First-principles data

## gallium zinc oxide (amorphous, 1 Ga per 1 Zn), Zn atom (bonded to 4 O at 1.89 to 2.06 Å), defect-free, quenched sample 8
LAK on r²SCAN geometries results
remark: such values missed their lab check; a learned potential made the glass
⁶⁷Zn quadrupolar coupling constant C_Q: 15.8 MHz

## CH3CH(CH3)OH* dissociation to CH3CH(CH3)O* + H* on CO/Ir(111) with 7.8 CO species/nm², 1.03 nm² cell
harmonic transition-state theory on r²SCAN+rVV10//rev-vdW-DF2 results
remark: the same calculation in rev-vdW-DF2 missed its lab check on clean surfaces' barriers; the layer rearranges into a higher form than its reference, and a lower one may exist; any barrier to entering the layer is left out; may be too fast, as any rise to the separated fragments isn't counted
log₁₀ of the reaction probability per gas-surface collision at 300 °C, without blocking by the layer: -4.5

## 4H-SiC (space group P63mc), interstitial Ru, 4H polytype, charge +1, spin 1/2, about Cs symmetry, nucleus: Si with 4 C at 1.84 to 1.88 Å, 4.01 Å from the atom with the most spin
DD-PBE0 on HSE06 geometries results
remark: the isotropic part lacks core polarization
²⁹Si a_iso: -64.8 MHz
anisotropic ²⁹Si hyperfine constant b (A∥ = a + 2b): -5.77 MHz

## third intermediate in breaking the Si-N bond of the SiCN model cluster SiF3-N(CH3)2 with OH⁻ ions in water, 3 further explicit waters, etchant at 1 mol/L, associative path; at this point: adduct
B3LYP-D4/C-PCM results
Si–N_LG distance (LG: leaving group): 2.056 Å
length of the new Si-O bond: 1.590 Å
bond angle between the newly attached and departing groups: 92 degrees

## AgSbP2S6 monolayer isostructural with monolayer CuInP2S6, second-lowest form kept from a search in a 2×1 cell, on the polar form's lattice, space group P21
r²SCAN+rVV10 results
remark: not checked against measurements; it has no polar well; only roughly relaxed, and may have returned to the polar or another known form
relative energy with respect to the polar structure: 1 meV per 10-atom cell
magnitude of the electrostatic potential drop across it: 0.01 V
thickness between the outermost atomic planes: 3.71 Å

## amorphous InGaZnO4 surface carrying 6.9 × 10¹⁴ OH/cm², band of the O-H stretch of weakly hydrogen-bonded OH bonded to two Zn (one mode per cell) at the reacting site after the step O-H* + HfCl4 → O-HfCl3* + HCl, 1.2 nm² cell
rev-vdW-DF2 results
remark: such values missed their lab check in r2SCAN+rVV10; one small patch, and a learned potential made the glass; the product may have lower forms
harmonic frequency ω: 3569 cm^-1

## ML WSe2, recoil ejection of Se from the surface, kick 50° from the outward normal at a random open azimuth to the Se atom, which has 3 Se-W bonds to the surface and is outermost, 1.51 nm² cell at 0 K, one trajectory after a recoil of 7.022 eV
r²SCAN molecular dynamics results
upward displacement of the Se atom at 21.75 fs: 0.53 Å
upward displacement of the Se atom at 52.2 fs: 1.05 Å
upward displacement of the Se atom at 91.16 fs: 1.57 Å
upward displacement of the Se atom at 127.16 fs: 2.01 Å
upward displacement of the Se atom at 175.16 fs: 2.56 Å
upward displacement of the Se atom at 217.16 fs: 3.01 Å

## monoclinic ZrO2 (space group P21/c), Sr on Zr's site next to Ti on Zr's site, charge -2, atom: Sr with 7 O at 2.29 to 2.51 Å, part of the defect
r²SCAN ΔSCF results
remark: such values missed their lab check, which had only other elements
Sr 3d core-level binding energy shift relative to substitutional Sr on the Zr site in charge state -2: 0.35 eV
initial-state component of the Sr 3d XPS chemical shift, referenced to strontium substituting for zirconium in the -2 charge state: 0.34 eV
final-state relaxation contribution to the Sr 3d BE shift (reference: Sr on the Zr sublattice at charge -2): 0.01 eV

## the reaction HCHO* → CH2* + O* on Si-terminated HfSi(210) (axes b < c < a)
r²SCAN+rVV10//rev-vdW-DF2 results
remark: the same calculation in rev-vdW-DF2 missed its lab check
E_a from the adsorbed reactant: 0.87 eV
saddle-point energy with respect to the gaseous reactant: -1.21 eV

## cubic diamond (C), Mg–O complex (Mg_C–O_C), charge 0, spin 1, about Cs symmetry, nucleus: C with 4 C at 1.53 to 1.55 Å, 6.13 Å from the atom with the most spin, mean of 2 alike
r²SCAN on HSE06 geometries results
remark: the ground state is unsure
atomic spin population (Voronoi partitioning): 0.034 electrons

## chlorinated m-HfO2(-111) with 2.3 terminal Cl per nm² plus 6.9 bridging Cl per nm², O atom (bonded to H and C, and to Hf of the surface; donating an H bond to Cl) of intact adsorbed MeOH, coverage 0.76 per nm²
HSE06 ΔSCF on r²SCAN+rVV10 geometries results
remark: not checked against measurements
O 1s core-level shift relative to O bonded to H and C in gas-phase methanol: -0.15 eV

## indium gallium oxide (amorphous, 1 In per 1 Ga), O atom (bonded to 3 In and 1 Ga; 2.89 Å from the defect) at an O vacancy with one H 2.1 Å away (charge -1; as H on metal; the missing O was bonded to 2 In and 1 Ga; the metals nearest to the vacant site are Ga at 1.6 Å, In at 2.0 Å, In at 2.2 Å, In at 3.7 Å and Ga at 3.7 Å)
DFT-r2SCAN results
remark: not checked against measurements; a learned potential made the glass; it may ionize in a larger cell; metals trap two of the electrons, and in HSE06 such forms are almost never as stable as charge +1; without the cell's charged background, about 0.2 eV higher per unit of positive charge; with the core hole its sign may differ
initial-state ΔBE(O 1s) vs. the O mean in the defect-free film: 0.50 eV
initial-state O 1s core-level shift (CLS) from the same atom's binding energy in the pristine structure: -0.13 eV

## reaction SiI* + H* → HI* + Si* on Si-terminated TaSi2(10-12) precovered with 7.9 Si per nm², 1.53 nm² cell
RPBE//rev-vdW-DF2 results
remark: the surface itself rearranges
barrier height from the separately adsorbed reactants: 1.37 eV

## β-Si3N4(0001) with 6.0 NH2/nm² and 6.0 NH/nm², band of the C-C stretch of C bonded to three C and Ru (mixed with the antisymmetric deformation of CH3 bonded to C; one mode per cell) at the reacting site after the step Ru(dmbd)(CO)3 → Ru(dmbd)(CO)2* + CO (dmbd = 2,3-dimethylbutadiene), 1.5 nm² cell
DFT-PBEsol results
remark: such values missed their lab check in r2SCAN+rVV10; the product may have lower forms
harmonic frequency ω: 1480 cm^-1

## diffusion of the pair of substitutional Ta and a vacancy on Si sites along the (114)[1-10] symmetric tilt grain boundary in C11b WSi2
DFT-PBEsol results
remark: not checked against measurements
migration barrier E_m, [1-10] direction: 2.75 eV
migration barrier E_m, [22-1] direction: 4.77 eV
migration barrier along the easiest direction, referenced to bulk: 1.35 eV

## AlNb3 (space group #223), suspended (110)-oriented film, 1.01 nm in thickness,, 11 atomic layers, both faces Nb-terminated and cut 0.92 Å above the next Al layer, 300 K, current along [001]
PBEsol + non-self-consistent spin-orbit coupling on rescaled r²SCAN geometries results
remark: not checked against measurements; functionals differ widely on its moments
width-normalized ballistic conductance at ΔE_F = -0.2 eV: 5.99 G₀/nm
width-normalized ballistic conductance at ΔE_F = -0.1 eV: 6.34 G₀/nm
width-normalized ballistic conductance at ΔE_F = +0.1 eV: 5.92 G₀/nm
width-normalized ballistic conductance at ΔE_F = +0.2 eV: 4.24 G₀/nm

## amorphous SiO2 with 4.1 OH per nm², reaction O-H* + O-Ni(acac)* → (O)2Ni* + Hacac (later ligand exchange; following O-H* + Ni(acac)2 → O-Ni(acac)* + Hacac; the grafted Ni is bonded to one O, one OH and one Si of the surface), 1.45 nm² cell
r²SCAN+rVV10 results
remark: a structure isn't fully relaxed; one patch of a glass that a learned potential made
zero-point energy difference between transition state and initial state: -0.16 eV

## elementary step AlHCl* → AlH* + Cl* on the Al/Cu-terminated η2-CuAl(001) surface, with cell axes ordered b < c < a
harmonic transition-state theory on optB88-vdW//rev-vdW-DF2 results
remark: the same calculation in rev-vdW-DF2 missed its lab check on barriers; the saddle has no imaginary mode on a rigid slab
log10(k_1/s⁻¹), forward step, T = 200 °C: 9.0
log10(k_1/s⁻¹), forward step, T = 300 °C: 9.5
log10(k_1/s⁻¹), forward step, T = 400 °C: 9.9
lg(k_rev/s⁻¹) at 300 °C, site-normalised, unit coverages: 8.4

## a-InGaZnO (In:Ga:Zn = 5:1:6), O atom (bonded to 2 In and 2 Zn; 3.69 Å from the defect) at an O vacancy holding one H (charge -1; as H on metal; the missing O was bonded to 3 In and 1 Ga; nearest metals In at 2.2 Å, In at 2.6 Å, Ga at 2.7 Å, In at 2.8 Å and In at 3.3 Å)
DFT-r2SCAN results
remark: such values missed their lab check; a learned potential made the glass; it may ionize in a larger cell; metals trap two of the electrons, and in HSE06 such forms are almost never as stable as charge +1
¹⁷O quadrupole coupling constant (C_Q): 1.57 MHz
η (EFG): 0.55

## the gas-phase ligand exchange Mo(C2H5)Cl3 + Zn(C2H5)2 → Mo(C2H5)2Cl2 + Zn(C2H5)Cl
transition-state theory with Eckart tunneling on r²SCAN-D4//ωB97X-D3(BJ) results
remark: not checked against measurements; overstated, as the saddle lies below the reactants
log₁₀[k_∞(100 °C)/(cm³ molec⁻¹ s⁻¹)]: -17.7
log₁₀[k_∞(200 °C)/(cm³ molec⁻¹ s⁻¹)]: -17.5
log₁₀[k_∞(300 °C)/(cm³ molec⁻¹ s⁻¹)]: -17.3
log₁₀[k_∞(400 °C)/(cm³ molec⁻¹ s⁻¹)]: -17.2

## AlN(0001) with a 75:25 NH2/NH3 termination of the top Al atoms, one impact of a neutral 25 eV Ar atom, incident along the normal, aimed at a point 0.1 Å from the highest Al atom, on a line that passes 0.75 Å from H 0.6 Å above the top and 0.90 Å from H 0.5 Å above the top, slab at 0 K, at the moment of the greatest force on the projectile
r²SCAN+rVV10 on r²SCAN geometries results
remark: not checked against measurements; one trajectory, not a mean
E_pot − E_pot(slab at rest, projectile at ∞): 8.32 eV

## near-interface H-decorated C_Si defect in the polar-face SiO2/4H-SiC stack, 1.4 Å into the 4H-SiC from interface 2, the C face, (000-1), of 4H-SiC against SiO2
HISS results
remark: one site in one model; not checked against measurements
passivation reaction energy E_r w.r.t. H2 molecules, with the Fermi energy at the centre of the 4H-SiC band gap (negative values exothermic): 0.37 eV

## gas-phase protolysis TaH3Cp2 + CH3C(O)OH → TaH2(CH3C(O)O)Cp2 + H2
ωB97X-D3(BJ) results
r(Ta–H) of the reacting bond in the first reactant: 1.77 Å
Ta-H Mayer BO (reacting bond, reactant 1): 0.92
Hirshfeld atomic charge on tantalum in reactant 1: 0.25 e
length of the reacting H–O bond in the second reactant: 0.97 Å
Mayer bond order of the reacting H-O bond in the second reactant: 0.95

## Ti(CH3)Cl3* → Ti(CH3)Cl2* + Cl* step on Al-terminated Al3Ti(110) at a CH3CH(CH2)CH3 precoverage of 3.6 nm⁻², 1.4 nm² cell
RPBE//rev-vdW-DF2 results
remark: the barrier may be too high, as the path starts above the reactants' lowest state; DFT didn't follow the whole path; the reactant is unbound in this method, so this means little
E_a from the adsorbed reactant: 2.22 eV